| Compound | Symmetry | Functional | Result | expt. |
|---|---|---|---|---|
| CuAu-ordered copper gallium disulfide | - | hybrid DFT (HSE06) | magnetic moment 0.00 μB per atom | - |
| monoclinic LaCuTeS | P2_1/c | DFT (r2SCAN) | density 6.31 g/cm³; energy above competing phases -10 meV/atom; cohesive energy 4.76 eV/atom | - |
| monoclinic Zr4Co2In5 | P2/m | DFT (PBEsol) | magnetic moment 0.00 μB per atom | - |
| orthorhombic barium titanium oxide | - | r²SCAN with independent particles and HSE06's gap, at 589 nm | birefringence at 589 nm, if that lies below the direct gap 0.080; refractive index at 589 nm, if that lies below the direct gap 2.28 | - |
| cubic BaZn | Pm-3m | HSE06, intrinsic part, bands filled at 300 K | spin Hall conductivity in HSE06 326 ħ/e S/cm; spin Hall conductivity in HSE06 with the spin along its own flow 0 ħ/e S/cm | - |
| orthorhombic SrSnO3 | Pnma | hybrid DFT (HSE06) | theoretical band gap 3.64 eV | band gap 4.16 eV |
| orthorhombic Li2Ga2GeS6 | Fdd2 | DD-r²SCANH with spin-orbit coupling | excess of the least direct gap over the band gap by DD-r2SCANH 0.15 eV | - |
| Ba3ThS7 | Imm2 | hybrid DFT (HSE06) | theoretical band gap 2.89 eV | - |